PBE gives CNTaV (space group Pmm2, No. 25) a formation energy per atom of -0.6 eV per atom.